Simulation summary

## BHI(a) → BH(a) + I(a) on the Mo(110) facet
harmonic transition-state theory on r2SCAN+rVV10//rev-vdW-DF2 results
remark: the same calculation in rev-vdW-DF2 missed its lab check on barriers; no saddle, as the path falls straight to the products
log10 of the forward rate constant in s⁻¹ (200 °C): 12.3
log10 of the forward rate constant in s⁻¹ (300 °C): 12.2
log10 of the forward rate constant in s⁻¹ (400 °C): 12.2
log10 of the backward rate constant in s⁻¹ (300 °C, per site at unit coverages): 2.3

## RuF5* + AlH2* → RuF4* + AlH2F* on Ru(0001)
harmonic transition-state theory on optB88-vdW//rev-vdW-DF2 results
remark: the same calculation in rev-vdW-DF2 missed its lab check on barriers; further bonds break past the saddle
log10 of the forward rate constant in s⁻¹ (200 °C, per site at unit coverages): 11.5
log10 of the forward rate constant in s⁻¹ (300 °C, per site at unit coverages): 11.6
log10 of the forward rate constant in s⁻¹ (400 °C, per site at unit coverages): 11.7
log10 of the backward rate constant in s⁻¹ (300 °C, per site at unit coverages): -8.4

## RhH(PF3)2(a) → Rh(PF3)2(a) + H(a) on the Rh(111) facet
harmonic transition-state theory on RPBE//rev-vdW-DF2 results
remark: a bond is so stretched that an adsorbate may be little more than its pieces; a ligand is bound by another atom than usual
log10 of the forward rate constant in s⁻¹ (200 °C): 13.0
log10 of the forward rate constant in s⁻¹ (300 °C): 13.1
log10 of the forward rate constant in s⁻¹ (400 °C): 13.1